First-principles data

## ZrHfO4 (Pc, monoclinic), La substituting for Hf paired with Al substituting for Zr, polar orthorhombic phase, Hf and Zr in alternate (001) planes, charge -1, spin 1/2, about C1 symmetry, nucleus: Zr with 7 O at 2.02 to 2.36 Å, 3.66 Å from the atom with the most spin
PBEsol on HSE06 geometries results
remark: this charge is never the stable one; the isotropic part lacks core polarization
⁹¹Zr anisotropic hyperfine coupling constant b (A∥ = a + 2b): -1.43 MHz

## hexagonal AlV2C (P63/mmc, hexagonal), K diffusion via vacancies, replacing aluminum, with an aluminum-site vacancy as its partner
r2SCAN meta-GGA results
remark: this method missed its lab check
Ea for diffusion at constant cv: 0.29 eV

## added Zr atom in a-Ru70Ta30, geometry-optimized from the largest cavities, site average
r2SCAN meta-GGA results
remark: not checked against measurements; a learned potential made the glass
E_sol vs. bulk Zr: -0.52 eV
saddle-point solution energy of the lowest-barrier hop vs. bulk Zr: 1.49 eV

## Ti(CH3)Cl3* + SiCl3* → Ti(CH3)Cl2* + SiCl4* on Ti5Si3(0001) (Si/Ti termination)
optB88-vdW//rev-vdW-DF2 results
remark: this method puts whole depositions too far uphill; the program warned about an electronic state
reaction energy at infinite separation of the adsorbed species: 0.56 eV

## O vacancy close to the interface of polar 4H-SiC surfaces with nitrided SiO2, 0.6 Å into the amorphous SiO2 from interface 2, the C face, (000-1), of 4H-SiC against nitrided SiO2, total charge 0, reaction: Si-C + H2O → Si-OH + H-C
r²SCAN+rVV10 results
remark: one path at one site in one model; an end point may not be fully relaxed; may include a change elsewhere in the stack; the path dips below its start; not checked against measurements
initial-state energy relative to the isolated neutral site and gas-phase H2O: 0.18 eV

## α-quartz SiO2 (P3221), B on Si's site next to interstitial Na, charge +1, spin 1/2, about C1 symmetry, nucleus: B with 3 O at 1.35 to 1.39 Å, part of the defect, 2.57 Å from the atom with the most spin
DD-PBE0 on HSE06 geometries results
remark: not fully relaxed
¹¹B isotropic HFCC: -0.28 MHz
b(¹¹B) (A∥ = a + 2b): 1.20 MHz
¹¹B quadrupolar coupling constant CQ: 3.54 MHz
net unpaired spin inside the atomic Voronoi polyhedron: -0.002 electrons

## α-Al2O3 (R-3c), Zn on Al's site next to a vacancy of Al, charge -2, spin 1, about C1 symmetry
DD-PBE0 on HSE06 geometries results
sum of Al atomic spin populations: -0.03 electrons
sum of O atomic spin populations: 2.01 electrons
sum of Zn atomic spin populations: 0.01 electrons

## α-Bi2Se3, Co in an interstitial position
HSE06 hybrid DFT results
remark: this charge state isn't settled
nearest-neighbor Co-Se distance (charge state +2): 2.36 Å

## amorphous InGaZnO4 with 6.9 OH/nm², band of the bend of OH bonded to Ga and In (the 2nd highest in wavenumber of 3 such; one mode per cell) at the reacting site before the step O-H* + O-AlMe2* → (O)2AlMe* + CH4 (earlier: AlMe3 monomer binds at O-H and loses Me as CH4), computational cell 1.2 nm² in area
DFT (PBEsol) results
remark: such values missed their lab check in r2SCAN+rVV10; one small patch, and a learned potential made the glass
vibrational frequency in the harmonic approximation: 795 1/cm

## reaction Ti(N(CH3)2)2Cl2* → Ti(N(CH3)2)Cl2* + N(CH3)2* on Al-terminated Al3Ti(110) precovered with 5.0 C2H5 per nm², slab area 1.4 × 10⁻¹⁴ cm² per cell
harmonic transition-state theory on optB88-vdW//rev-vdW-DF2 results
remark: the same calculation in rev-vdW-DF2 missed its lab check on clean surfaces' barriers; the barrier may be too high, as the path starts above the reactants' lowest state; the saddle has no imaginary mode on a rigid slab; the program warned about an electronic state; the layer rearranges into a higher form than its reference, and a lower one may exist; may be too fast, as any rise to the separated fragments isn't counted
log10(kf/s⁻¹) at 200 °C: -15.7
log10(kf/s⁻¹) at 300 °C: -11.2
log10(kf/s⁻¹) at 400 °C: -8.0
log10(sr) at 300 °C, with sr the reactive sticking coefficient without blocking by the layer: -23.1

## the reaction HI* → H* + I* on Mo(321) precovered with 6.3 I per nm², 1.11 nm² cell
rev-vdW-DF2 results
remark: this method missed its lab check on clean surfaces' barriers; an adsorbed state may be short-lived
Ea from the adsorbed reactant: 0.07 eV

## aniline on the clean Re(0001) surface, non-dissociative adsorption, θ = 0.95 nm⁻²
r²SCAN+rVV10 results
min. d(C–Re), adsorbate C to surface Re: 2.19 Å
min. d(N–Re), adsorbate N to surface Re: 2.30 Å
largest Δd(C-C) on adsorption: 0.061 Å
largest C-N bond length change, adsorbed minus free molecule: 0.030 Å
largest C-H bond length change, adsorbed minus free molecule: 0.013 Å